reaction Ru(dmbd)(CO)3* → Ru(CH3C(CH)C(CH2)CH3)(CO)3* + H* on Ru(0001) precovered with 7.5 O per nm², 1.59 nm² cell, dmbd: 2,3-dimethylbutadiene | rev-vdW-DF2 (remark: this method missed its lab check on clean surfaces' barriers; it binds differently on the clean surface) | change in transition-state energy from the clean surface, with both energies relative to the gas: 2.05 eV
gaseous SnBrI⁻, doublet, anion of: bromoiodotin | ωB97X-D3(BJ) | q_Hirshfeld(Sn): -0.17 e | q_Hirshfeld(Br): -0.41 e | q_Hirshfeld(I): -0.41 e | Hirshfeld ρs(Sn): 0.86 | Hirshfeld ρs(Br): 0.06 | Hirshfeld ρs(I): 0.07
CaPt5 (space group P6/mmm) | PBEsol + Boltzmann transport (remark: the same calculation in r2SCAN missed its lab check) | ρph along the a axis at 295 K: 19.6 μΩ-cm | ρph along the c axis at 295 K: 12.4 μΩ-cm | direction-averaged phonon-limited resistivity at 295 K: 16.4 μΩ-cm
gaseous PF3, name: phosphorus trifluoride | ωB97M-V without VV10//ωB97X-D3(BJ) | molecular dipole moment: 1.10 D | mean static electronic polarizability volume α′: 3.90 Å^3
an isolated pair of neutral Ca and Co atoms, lowest electronic state found, relative to the separate atoms | scalar-relativistic LDA (remark: not checked against measurements) | interaction energy at a separation of 0.2 Å: 10110.3 eV | interaction energy at a separation of 0.25 Å: 6251.1 eV | interaction energy at a separation of 0.3 Å: 4009.7 eV | interaction energy at a separation of 0.35 Å: 2683.5 eV | interaction energy at a separation of 0.4 Å: 1876.4 eV | interaction energy at a separation of 0.45 Å: 1365.0 eV
gaseous WOS2⁻, doublet, anion of: oxodisulfidotungsten | ωB97X-D3(BJ) | q_Hirshfeld(W): 0.35 e | q_Hirshfeld(O): -0.42 e | partial charge per S atom (Hirshfeld): -0.47 e | Hirshfeld ρs(W): 1.05 | Hirshfeld ρs(O): -0.01 | unpaired spin population on each sulfur from Hirshfeld analysis: -0.02
the gas-phase dissociation GeH3(OH) → GeH3 + OH | PBE0-D3(BJ)//ωB97X-D3(BJ) (remark: not checked against measurements) | bond dissociation energy at 0 K: 4.09 eV
Mo (110), bare, reaction MoCl5 → MoCl4* + Cl* at a full inhibitor layer of butanal (bound by butanal → C4H7O* + ½ H2; 5.9 per nm²), less one molecule per cell,, 1.54 nm² surface unit cell, gas-phase pressure of 10 Pa | transition-state theory on r2SCAN+rVV10 (remark: not checked against measurements; each molecule is taken to wait as the bound ion; from a constrained structure, not a true saddle; other bonds change too; the inhibitors move aside, over an unknown barrier; the top may be a constrained point on the way into the layer; with estimated vibrations) | base-10 logarithm of the reverse rate coefficient in s⁻¹ at 400 °C: -0.7
F_i defect in amorphous In-Ga-Zn oxide, cation ratio In:Ga:Zn = 3:1:1, site where it relaxes to a fluoride ion in the -1 charge state, F coordinated to two In (2.20, 2.23 Å) and one Zn (2.25 Å), Fermi level at the CBM, referenced to ½F2 | HISS (remark: a learned potential made the glass; not checked against measurements; one site in one model) | charged-state formation energy (q = -1): -3.11 eV
WC (space group P-6m2), substrate-free layer, 4.12 nm thick, parallel to the (0001) plane, 29 atomic planes thick, tungsten outermost on each side | RPBE on rescaled r2SCAN geometries | Fermi-level DOS per atom: 0.163 states/(eV atom)
Hf0.5Zr0.5O2 + 6.25 at.% Ce (cation basis), orthorhombic Pbca, antipolar, epitaxially strained to the (111) plane of the polar phase at 0% biaxial strain, in its own lowest-energy orientation, single Hf15Zr15Ce2O64 SQS | r2SCAN+rVV10 | cell volume divided by the number of cation sites: 33.82 Å^3 | mean biaxial stress (tension positive): 0.7 GPa
AlN:Mg,Si (8.33 and 8.33 cat%, respectively), layered hexagonal structure with the layers fixed flat, zero external stress, random alloy modelled by one Al40Mg4Si4N48 SQS | GGA-PBEsol (remark: the same calculation in HSE06 missed its lab check) | theoretical bandgap (counting any defect levels): 3.0 eV
O substituting for one Ni atom 4.0 Å beneath the (111) surface of ferromagnetic Ni, O displaced from the lattice site after relaxation | r2SCAN+rVV10 on rescaled rev-vdW-DF2 geometries (remark: the same calculation in rev-vdW-DF2 missed its lab check on pure metals) | substitution energy E_sub with μ_O = E(H2O) − E(H2) in the gas phase and μ_Ni from FM bulk Ni: 3.01 eV
ZnO, arsenic substituting for zinc | r²SCAN | Bader charge on As for defect charge state q = +3: 2.77 e | Bader charge on As for defect charge state q = +1: 1.76 e
dipolar dissociation (DD) channel e⁻ + RhO(OH) → O⁻ + [Rh(OH)]⁺ + e⁻ (gas phase) | PBE0-D3(BJ)//ωB97X-D3(BJ) (remark: not checked against measurements; a ground state's spin is unsure) | thermodynamic threshold (T = 0 K): 11.00 eV
cyclo[CH(SiCl)CHCHCHCH](a) → cyclo[CH(Si)CHCHCHCH](a) + Cl(a) step on a TaSi2(10-12) slab with Si termination | RPBE//rev-vdW-DF2 (remark: not checked against measurements) | reaction energy relative to isolated adsorbed species, without coadsorbate interactions: -0.51 eV